At the r2SCAN+rVV10 level, Ag2InGaTe4 in #82 shows a G of 15 GPa and a modulus of elasticity in tension of 41 GPa.